Calculated properties

When a Ga atom (with a share of the trapped electrons; neighbours O at 1.84, 1.90 and 1.93 Å; nearest metal Ga at 2.62 Å; 1.62 Å from the defect) at an O vacancy with one H 2.3 Å away (charge -1; as H on metal; the missing O was bonded to 1 In and 3 Ga; the metals nearest to the vacant site are Ga at 1.6 Å, Ga at 1.7 Å, Ga at 2.3 Å, In at 2.7 Å and Ga at 3.3 Å) in non-crystalline In-Ga oxide of metal composition In:Ga = 1:2 is calculated with LAK ΔSCF on r2SCAN geometries (remark: not checked against measurements; a learned potential made the glass; metals trap two of the electrons, and in HSE06 such forms are almost never as stable as charge +1; without the cell's charged background, about 0.2 eV higher per unit of positive charge), the core-level Ga 2p binding-energy shift (relative to its element's mean in the defect-free film) is -0.62 eV.